Computed values

Within r2SCAN meta-GGA, a Zn atom (bonded to 4 O; 3.33 Å from the defect) at interstitial H (charge +1; as a hydroxyl; nearest metals Zn at 2.3 Å, Zn at 2.4 Å, Ga at 2.6 Å, Zn at 2.7 Å and Zn at 3.1 Å) in a-Ga-Zn-O (cation ratio Ga:Zn = 1:2) (remark: not checked against measurements; a learned potential made the glass; includes a lasting rearrangement of the glass; without the cell's charged background, about 0.2 eV higher per unit of positive charge; with the core hole its sign may differ) is found to have an initial-state Zn 1s binding energy relative to the average for zinc in the defect-free film of -0.06 eV and a ΔEB(Zn 1s, initial state) with respect to the same site in the defect-free cell of -0.01 eV.

Within r2SCAN meta-GGA, a Zn atom (with a share of the trapped electrons; neighbours O at 1.94, 2.02 and 2.06 Å; nearest metal Zn at 2.38 Å; 2.4 Å from the defect) at interstitial H (charge -1; as a hydroxyl; nearest metals Zn at 2.3 Å, Zn at 2.3 Å, Zn at 2.4 Å, Zn at 2.4 Å and Zn at 2.5 Å) in a-Ga-Zn-O (cation ratio Ga:Zn = 1:5) (remark: not checked against measurements; a learned potential made the glass; it may ionize in a larger cell; metals trap two of the electrons, and in HSE06 such forms are almost never as stable as charge +1; includes a lasting rearrangement of the glass; without the cell's charged background, about 0.2 eV higher per unit of positive charge; with the core hole its sign may differ) is found to have an initial-state Zn 1s binding energy relative to the average for zinc in the defect-free film of 0.23 eV and a ΔEB(Zn 1s, initial state) with respect to the same site in the defect-free cell of 0.44 eV.

Within r2SCAN meta-GGA, a Zn atom (with a share of the trapped electrons; neighbours O at 1.99, 2.00 and 2.02 Å; nearest metal Zn at 2.48 Å; 1.78 Å from the defect) at an O vacancy (charge 0; the missing O was bonded to 4 Zn; nearest metals Zn at 1.6 Å, Zn at 1.7 Å, Zn at 1.8 Å, Zn at 2.4 Å and Zn at 3.4 Å) in amorphous In-Zn oxide (In:Zn = 1:2) (remark: not checked against measurements; a learned potential made the glass; with the core hole its sign may differ) is found to have an initial-state Zn 1s binding energy relative to the average for zinc in the defect-free film of 0.67 eV and a ΔEB(Zn 1s, initial state) with respect to the same site in the defect-free cell of 0.76 eV.